Calculated properties

K2NiF4-type La₂CoO₄, (110) in-plane biaxial strain of -1% by DFT (PBE) -> out-of-plane strain ε⊥ for the (110) orientation 1.093 %
TiCo₂Al (space group P4/mmm), (110) in-plane biaxial strain of +1% by DFT (PBE) -> out-of-plane strain ε⊥ for the (110) orientation -0.772 %
Hf2AuCuSi4 (space group P-4m2), +0.8% biaxial strain in the (110) plane by DFT (PBEsol) -> out-of-plane strain ε⊥ for the (110) orientation -0.431 %
hafnium oxide (space group P4₂/nmc), (110) in-plane biaxial strain of +2% by DFT (PBEsol) -> out-of-plane strain ε⊥ for the (110) orientation -0.812 %
PbFCl-type samarium oxychloride, (110) in-plane biaxial strain of -0.8% by DFT (PBEsol) -> out-of-plane strain ε⊥ for the (110) orientation 0.540 %
KMgP (space group P4/nmm), -4.5% biaxial strain in the (110) plane by DFT (PBEsol) -> out-of-plane strain ε⊥ for the (110) orientation 2.135 %
NbP (space group I41md), -1.5% biaxial strain in the (110) plane by DFT (PBEsol) -> out-of-plane strain ε⊥ for the (110) orientation 0.692 %
Ga5AsSb4 (space group I-4m2), -1% biaxial strain in the (110) plane by DFT (PBE) -> out-of-plane strain ε⊥ for the (110) orientation 0.868 %
Ga2AlAs3 (space group P-4m2), +1.5% biaxial strain in the (110) plane by DFT (PBEsol) -> out-of-plane strain ε⊥ for the (110) orientation -1.460 %
ordered Sc₀.₅Al₀.₅N (space group P4/mmm), (110) in-plane biaxial strain of -2% by DFT (PBE) -> out-of-plane strain ε⊥ for the (110) orientation 1.384 %
TiRuIrAl (space group P4mm), (110) in-plane biaxial strain of +2.4% by DFT (PBEsol) -> out-of-plane strain ε⊥ for the (110) orientation -1.713 %
Ruddlesden–Popper Li₂La₂Ti₃O₁₀, (110) in-plane biaxial strain of -2% by DFT (PBEsol) -> out-of-plane strain ε⊥ for the (110) orientation 1.310 %
rutile chromium dioxide, (110) in-plane biaxial strain of -0.8% by DFT (PBEsol) -> out-of-plane strain ε⊥ for the (110) orientation 0.346 %
Sr2TiNbO6 (space group P4/mmm), -0.8% biaxial strain in the (110) plane by DFT (PBEsol) -> out-of-plane strain ε⊥ for the (110) orientation 0.617 %
CsMn₂P₂ (space group I4/mmm), (110) in-plane biaxial strain of -0.75% by DFT (PBE) -> out-of-plane strain ε⊥ for the (110) orientation 0.236 %
Mn₂PtPd₅ (space group P4/mmm), (110) in-plane biaxial strain of -1.6% by DFT (PBEsol) -> out-of-plane strain ε⊥ for the (110) orientation 1.555 %